First-principles data

When monoclinic SnGeSi4N8 [Pm] (+3% strain applied along the [001] axis) is calculated with GFN1-xTB (tight binding), the elastic strain energy is 5.822 meV/atom and the stress along the uniaxial loading direction (positive for tension) is 5.291 GPa.

We ran PW91 on Ge3C [P-4m2] and found that its near-Fermi-level density of states (DOS, window half-width ≈ 0.2 eV) is 0.096 states/eV per atom.